DFT results

Task: estimate the LAK with a full core hole on r²SCAN geometries result for an O atom (neighbours Ga at 1.87 Å (which has 4 O), Zn at 1.92 Å (3 O), Zn at 2.08 Å (4 O), Zn at 2.19 Å (5 O)) in amorphous InGaZnO4 (defect-free, quenched sample 8, 1 eV broadening, energy scale calibrated to ZnO's measured peak) (remark: not checked against measurements; a learned potential made the glass).
Answer: O K-edge σ_abs at peak 1 of 2 1.15 Mb and absolute height of the 2nd of 2 peaks in the oxygen K-edge absorption spectrum 0.60 Mb

Task: estimate the r²SCAN+rVV10 result for the reaction O-H* + MoF6 → O-MoF5* + HF at a full inhibitor layer of acetic acid (bound by AcOH + OH* → C2H3O2* + H2O; 3.4 per nm²), less one molecule per cell, on amorphous SiO2 surface bearing 4.1 OH groups per nm² (A = 1.45 nm² per cell) (remark: not checked against measurements; one patch of a glass that a learned potential made; the slab has a lower form).
Answer: apparent barrier (transition state vs. separated reactants) 0.38 eV, activation barrier relative to the adsorbed state 0.79 eV, adsorbed-product state energy with respect to the isolated reactants -0.51 eV and reaction energy from the separated reactants to the separated products -0.06 eV